Simulation summary

monoclinic TiLi₄CO₆ (C2) ((001)-plane biaxial strain: -1%) was studied in MACE-MPA-0 (machine-learned potential), where its E_strain equals 0.787 meV per atom and its average in-plane normal stress (+ tensile, − compressive) equals -1.228 GPa.
SnGe3Se4 (Cm) (+6.75% shear strain between [001] and [010]) was studied in RPBE, where its E_strain equals 10.49 meV per atom and its shear stress equals 1.882 GPa.
Within GFN1-xTB (tight binding), W3MoS8 (Pmm2) (-2.4% biaxial strain in the (010) plane) is found to have an E_strain of 14.52 meV per atom and an average in-plane normal stress (+ tensile, − compressive) of -5.906 GPa.
HgZn3S3Te (Cm) (+1.5% uniaxial strain along [001]) was studied in MACE-MPA-0 (machine-learned potential), where its E_strain equals 0.776 meV per atom and its uniaxial stress σ (positive in tension) equals 0.687 GPa.
Within PBE, NaNO2 (Imm2) (+1.6% uniaxial strain along [010]) is found to have an E_strain of 0.567 meV per atom and a uniaxial stress σ (positive in tension) of 0.806 GPa.
Within PET-OMat-S (machine-learned potential), cubic samarium(II) sulfide (Fm3̄m) (ε = +2% along [110], all other strain components zero) is found to have an E_strain of 3.469 meV per atom and a uniaxial stress σ (positive in tension) of 2.421 GPa.
monoclinic ordered InAl₀.₅Ga₀.₅MgO₄ (Pm) ([001] axis strained uniaxially by +3%) was studied in PBE, where its E_strain equals 5.322 meV per atom and its uniaxial stress σ (positive in tension) equals 5.027 GPa.
An ultrathin sheet of Sb₂Te₂Se (biaxially strained in plane by +4%) was studied in PBEsol, where its E_strain equals 12.35 meV per atom and its average in-plane stress (tensile positive) equals 1.158 N/m.
An ultrathin sheet of ordered InTe₀.₂₅S₀.₇₅ (biaxially strained in plane by +3%) was studied in MACE-MPA-0 (machine-learned potential), where its E_strain equals 9.553 meV per atom and its average in-plane stress (tensile positive) equals 0.899 N/m.
orthorhombic antimony sulphoiodide (Pnma) (+2% biaxial strain parallel to (001), zero out-of-plane strain) was studied in MACE-MPA-0+D3(BJ) (machine-learned potential), where its E_strain equals 3.968 meV per atom and its average in-plane normal stress (+ tensile, − compressive) equals 1.011 GPa.
monoclinic Si₂GeO₆ (C2) ((010)-plane biaxial strain: -0.8%) was studied in PBE, where its E_strain equals 0.559 meV per atom and its average in-plane normal stress (+ tensile, − compressive) equals -0.838 GPa.
Within Tersoff (force field), 18H-carborundum (+2% biaxial strain parallel to (112̄0), zero out-of-plane strain) is found to have an E_strain of 14.37 meV per atom and an average in-plane normal stress (+ tensile, − compressive) of 10.93 GPa.
Cd2Hg2SeSTe2 (Pmm2) (-2.25% biaxial strain in the (010) plane, other dimensions held) was studied in Stillinger-Weber (force field), where its E_strain equals 10.44 meV per atom and its average in-plane normal stress (+ tensile, − compressive) equals -2.577 GPa.
MgCd3Zn2O6 (Cm) (+1.6% biaxial strain in the (001) plane) was studied in PBE, where its E_strain equals 2.911 meV per atom and its average in-plane normal stress (+ tensile, − compressive) equals 2.008 GPa.
Within PET-OMAD-S (machine-learned potential), orthorhombic Pt₂VSi₃ (Pmc2₁) (+2.4% biaxial strain parallel to (001), zero out-of-plane strain) is found to have an E_strain of 20.65 meV per atom and an average in-plane normal stress (+ tensile, − compressive) of 9.225 GPa.
monoclinic Sn₂WZrSe₄S₄ (C2/m) ((100)-plane biaxial strain: +0.75%) was studied in revPBE, where its E_strain equals 0.434 meV per atom and its average in-plane normal stress (+ tensile, − compressive) equals 0.397 GPa.
Within PBEsol, TiGeSiO6 (P2) (-3% biaxial strain in the (001) plane, other dimensions held) is found to have an E_strain of 22.11 meV per atom and an average in-plane normal stress (+ tensile, − compressive) of -6.973 GPa.
Within PBE, cubic ordered Al₀.₁₂₅In₀.₁₂₅Ga₀.₇₅Sb (F4̄3m) ((110)-plane biaxial strain: +3%) is found to have an E_strain of 15.10 meV per atom and an average in-plane normal stress (+ tensile, − compressive) of 2.548 GPa.
Within PBEsol, orthorhombic ordered Ge₁.₅Si₁.₅N₄ (Imm2) ((001)-plane biaxial strain: +3%) is found to have an E_strain of 22.59 meV per atom and an average in-plane normal stress (+ tensile, − compressive) of 12.76 GPa.
rhombohedral ordered Ge₀.₁₂₅Si₀.₈₇₅ (R3) ((0001)-plane biaxial strain: +0.8%) was studied in r²SCAN, where its E_strain equals 1.477 meV per atom and its average in-plane normal stress (+ tensile, − compressive) equals 1.589 GPa.
rhombohedral WRu₃O₈ (R3̄) ((0001)-plane biaxial strain: +2.4%) was studied in PET-OMAD-S (machine-learned potential), where its E_strain equals 16.57 meV per atom and its average in-plane normal stress (+ tensile, − compressive) equals 10.81 GPa.
HfZrO4 (P-4m2) (-0.75% biaxial strain in the (001) plane) was studied in PBEsol, where its E_strain equals 2.475 meV per atom and its average in-plane normal stress (+ tensile, − compressive) equals -4.510 GPa.
An ultrathin sheet of Ge₂PtS₃Se₃ (biaxially strained in plane by +0.5%) was studied in MACE-MPA-0+D3(BJ) (machine-learned potential), where its E_strain equals 0.580 meV per atom and its average in-plane stress (tensile positive) equals 0.513 N/m.
Within PBE, rhombohedral HfCdZnGeO₆ (R3) ((0001)-plane biaxial strain: +2.25%) is found to have an E_strain of 12.19 meV per atom and an average in-plane normal stress (+ tensile, − compressive) of 7.573 GPa.